Compound & Space group & Case & Method & Remark & Result \\
\hline
sublimation Al2(C8H15N2)2(Me)4(s) → Al2(C8H15N2)2(Me)4(g) (C8H15N2 has SMILES CC(C)(C)N=C1CCC[N-]1) & - & crystal of discrete molecules packed in P21/c, 4 f.u. in the primitive cell & PBE0-D4//rev-vdW-DF2 & the same calculation in rev-vdW-DF2 missed its lab check on differences between like compounds & vibrationless sublimation energy Δ_subE at 0 K 122.0 kJ mol⁻¹; Δ_subH at 298 K (approximated by static Δ_subE − 2RT) 117.1 kJ mol⁻¹; van der Waals (D4) contribution to the static-lattice sublimation energy 138.3 kJ mol⁻¹ \\
amorphous InGaZnO4 cooled from the melt at 270 K/ps & - & O atom (of a hydroxyl; neighbours Ga at 1.87 Å (which has 4 O), In at 2.14 Å (6 O); H at 1.022 Å; 1.02 Å from the defect) at interstitial H (charge +1; as a hydroxyl; nearest metals Ga at 2.3 Å, Zn at 2.5 Å, Zn at 2.7 Å, In at 2.8 Å and In at 3.5 Å) & r²SCAN with a full core hole & such values missed their lab check; a learned potential made the glass; includes a lasting rearrangement of the glass & shift in the O K-edge absorption threshold with respect to the same atom without the defect 1.50 eV; O K-edge XAS spectral centroid relative to that of the same atom in the absence of the defect 1.16 eV \\
bimolecular surface reaction of RuF5 and AlH3 adsorbates to AlH3F and RuF4 adsorbates on the (0001) face of ruthenium & - & - & optB88-vdW//rev-vdW-DF2 & the same calculation in rev-vdW-DF2 missed its lab check & activation barrier with respect to the separately adsorbed reactants 0.20 eV \\
calcium-doped wurtzite ZnO (8.33% of cation sites) & - & (0001) film, +3% biaxial strain, one Zn44Ca4O48 SQS, single-domain & LDA & not checked against measurements & piezoelectric stress coefficient e33 2.00 C/m2; piezoelectric stress coefficient e31 -0.44 C/m2; piezoelectric stress coefficient e15 -0.38 C/m2; effective thin-film piezoelectric coefficient e31,f -1.87 C/m2 \\
gaseous TaCl4(OMe) & - & - & PBE0-D3(BJ) & - & minimum Ta-Cl distance from the central atom to a ligand 2.277 Å; longest Ta-Cl bond length, centre to ligand 2.334 Å; Ta-O bond distance, center to ligand 1.842 Å; IAO net atomic charge on the central tantalum atom 1.41 e; central-atom Ta charge from Bader charge analysis 2.69 e \\
gas-phase dissociation SiH2(OEt)⁻ → SiH(OEt) + H⁻ & - & - & ωB97M-V//ωB97X-D3(BJ) & not checked against measurements & fragmentation energy at 0 K 2.80 eV \\
clean (11-20) face of GaN & - & reaction Si (adatom) + Ga (top layer) → Si (top layer) + Ga (adatom) (an adatom's exchange into the top layer), 1.14 nm² supercell & rev-vdW-DF2//r²SCAN+rVV10 & not checked against measurements & ΔE_rxn -2.11 eV \\
cyclo[C(C)CCHCHCH]* → CCHCHCHCC* on Rh(111) & - & - & RPBE//rev-vdW-DF2 & not checked against measurements & ΔE_rxn (species adsorbed separately) -0.63 eV \\
a-SiO2 with an OH site density of 4.1 sites/nm² & - & reaction Ru(chd)(CO)3 → Ru(chd)(CO)2* + CO (Ru(chd)(CO)3 = tricarbonyl(1,3-cyclohexadiene)ruthenium) at a full inhibitor layer of trimethoxy(propyl)silane (bound by Si(nPr)(OMe)3 + H* → SiC5H13O2* + CH4O; 2.8 per nm²), less one molecule per cell,, 10 Pa gas pressure, 1.45 nm² cell & transition-state theory on HSE06-D3(BJ)//r²SCAN+rVV10 & not checked against measurements; an unconfirmed saddle; one patch of a glass that a learned potential made; the slab has a lower form; with estimated vibrations & Arrhenius activation energy at 250 °C, relative to the adsorbed state 1.71 eV; log10 k_fwd (k_fwd in s⁻¹, adsorbed reactant) at 250 °C -3.9; log10 of the backward rate constant (s⁻¹) at 250 °C 10.1; decadic logarithm of the reaction probability per incident molecule at 250 °C -15.7 \\
isolated system of one neutral beryllium atom and one neutral vanadium atom & - & zero of energy at infinitely separated atoms, lowest electronic state obtained & scalar-relativistic ωB97M-V & not checked against measurements & interatomic potential at 0.7 Å 86.43 eV; interatomic potential at 0.8 Å 50.99 eV; interatomic potential at 0.9 Å 30.25 eV; interatomic potential at 1 Å 18.48 eV; interatomic potential at 1.1 Å 11.92 eV; interatomic potential at 1.2 Å 8.250 eV \\
Al3Sc & Pm-3m & freestanding 4.95-nm-thick (111)-oriented thin film, 21 atomic layers thick, [10-1] transport direction, T = 300 K & RPBE on rescaled r²SCAN geometries & not checked against measurements & G_ball/W (ΔE_F = -0.2 eV) 27.9 G₀/nm; G_ball/W (ΔE_F = -0.1 eV) 26.4 G₀/nm; G_ball/W (ΔE_F = +0.1 eV) 25.1 G₀/nm; G_ball/W (ΔE_F = +0.2 eV) 25.0 G₀/nm \\
polar orthorhombic (Pca21) Hf0.5Zr0.5O2 with Sc on 6.25% of the cation sites and compensating vacancies on 1.56% of the O sites & - & (001) film, -1% biaxial strain, Hf15Zr15Sc2O63 SQS cell, single domain, axis 1 = long axis, axis 3 ∥ P (fluorite reference) & LDA & not checked against measurements & d33,f along the film normal -2.82 pm/V \\
clean 2×1-reconstructed Si(001) surface with one C impurity just beneath the reaction site & - & reaction BH3(g) → BH2* + H* (dissociative adsorption) at the two atoms of one dimer (bare Si and bare Si), 2.36 nm² supercell & r²SCAN+rVV10 & - & ΔE_ZPE of the intrinsic activation barrier (adsorbed state → TS) -0.02 eV; zero-point energy correction to the transition-state energy relative to the separated reactants 0.07 eV; change in the pre-reaction adsorption energy on including ZPE 0.09 eV; zero-point vibrational energy (ZPVE) correction to the reaction energy of the product relative to the separated reactants 0.08 eV \\
In-Ga-Zn oxide (amorphous, 2:1:2 metal atomic ratio) & - & Zn atom (neighbours O at 1.91, 1.96, 2.11 and 2.13 Å; H at 1.68 Å; nearest metal Ga at 2.89 Å; 1.68 Å from the defect) at interstitial H (charge 0; as H on metal; nearest metals Zn at 1.7 Å, Ga at 2.0 Å, In at 2.9 Å, In at 3.0 Å and Ga at 3.2 Å) & LAK on r²SCAN geometries & a learned potential made the glass; the structure isn't a minimum in HSE06; the isotropic part lacks core polarization; this form is never the stable one in HSE06 & zinc-67 isotropic hyperfine constant -11.6 MHz; principal ⁶⁷Zn hyperfine coupling constant of smallest magnitude 10.4 MHz; principal ⁶⁷Zn HFCC (middle in magnitude) -14.9 MHz; principal ⁶⁷Zn HFCC (largest in magnitude) -30.4 MHz \\
Si(111) terminated with one H per outermost Si atom & - & etch step (*Si)SiF3 + F(g) → *Si• + SiF4(g) (F• breaking the last Si-Si back bond; once the site has reacted with 2 HF), 1.15 nm² supercell & r²SCAN+rVV10 & this method missed its lab check on barriers; no saddle was found; semilocal DFT tends to lower or remove radicals' barriers & activation energy from the initial state 0.00 eV \\
alpha-quartz GeO2 & - & aluminum replacing germanium, most stable configuration of each charge state & HSE06 & not checked against measurements & acceptor level (0/-1) above E_v 1.46 eV; dε(0/-1)/dP, referenced to the VBM 3 meV/GPa; pressure coefficient of the depth of the (0/-1) charge transition level below the conduction band edge 53 meV/GPa \\